Simulation summary

PBEsol (partly with r²SCAN force constants) + T-matrix and Boltzmann transport predicts that Re on Al's site in alpha-Al2O3 (R-3c) (charge +1, 3 unpaired electrons, no free-carrier scattering, 1e20 defects/cm³) (remark: the same calculation in r2SCAN missed its lab check on dopants that give free carriers; the defect's scattering is probably a little low; leaves out scattering by the defect's spin or reorientation) has an average inverse phonon lifetime due to defects at 2 THz of 4.8 ns⁻¹, an average inverse phonon lifetime due to defects at 3 THz of 54 ns⁻¹, an average inverse phonon lifetime due to defects at 4 THz of 430 ns⁻¹, an average inverse phonon lifetime due to defects at 6 THz of 140 ns⁻¹, an average inverse phonon lifetime due to defects at 8 THz of 110 ns⁻¹ and an average inverse phonon lifetime due to defects at 12 THz of 120 ns⁻¹.
r2SCAN gives SiGe (F-43m) with In on 6.25% of the Si sites (1.5×10²¹ cm⁻³) (ordered alloy, periodic array of neutral dopants, at the undoped r2SCAN lattice, no spin-orbit coupling) (remark: the same calculation in HSE06 missed its lab check) a calculated change in E_g on adding as many holes to the undoped host in jellium of 0.032 eV, a hole optical mass in the jellium-doped pure host at equal carrier density of 0.349 m0 and an unscreened free-carrier plasma energy of the dopant-free host under p-type jellium doping to the same carrier concentration of 2.41 eV.
r²SCAN-D4//ωB97X-D3(BJ) gives the gas-phase dissociative ionization e⁻ + AlMe2(NiPr2) → AlMe2⁺ + NiPr2 + 2 e⁻ (remark: not checked against measurements) a thermochemical reaction threshold ΔE(0 K) of 9.93 eV.
ωB97M-V//ωB97X-D3(BJ) gives the F-loss channel forming WF(OH)⁻ in DEA to gaseous WF2(OH) (remark: not checked against measurements; a ground state's spin is unsure) a thermochemical reaction threshold ΔE(0 K) of 4.48 eV.
B3LYP-D4/C-PCM with no outer waters gives [Au(C2H5NO2)(OH)(H2O)2]²⁺(aq) (square planar, singlet, ligand bound by 1 amine N, protonated at carboxyl O; ligand, in any protonation state: glycinate) an O-H bond distance (most positive H) of 0.978 Å, a ZPE correction of 391.2 kJ mol⁻¹ and a coordination number of Au of 4.
r²SCAN + T-matrix and Boltzmann transport gives the point defect F(i) in zincblende boron monophosphide (charge +1, no free-carrier scattering, 1e20 defects/cm³) (remark: this method missed its lab check on dopants that give free carriers; rough, as an atom is too loosely held to be harmonic; its structure depends on the supercell's size) a lattice thermal conductivity suppression (1 − κ_L/κ_L,0) at room temperature of 48 % and a Δ(1/κ) at room temperature of 2.0 m K/kW.
r²SCAN on r²SCAN+rVV10 geometries predicts that a C atom (bonded to O and W, and to 3 Mo of the surface; C-O 1.26 Å, C-W 2.23 Å, C-surface Mo 2.08 to 2.60 Å) of intact adsorbed W(CO)6 on pristine Mo(110) (coverage 0.89 per nm²) (remark: partly dissociated, with a bond stretched by over 18%) has a ground-state Bader charge of C of 0.15 e, a Bader charge of C with the core hole (hole charge included) of -0.48 e and a Bader electrons gained by the adsorbate upon core-hole creation (overestimates the charge transfer) of 1.05.
r²SCAN+rVV10 predicts that Hf0.5Zr0.5O2:Ce (Pca2₁, Ce on 6.25% of cation sites) ((111) film at +2% biaxial strain, one quasi-random Hf15Zr15Ce2O64 cell) has a mean q_B(Ce) of 2.42 e, a mean q_B(Hf) of 2.74 e, a mean q_B(Zr) of 2.69 e and a mean q_B(O) of -1.35 e.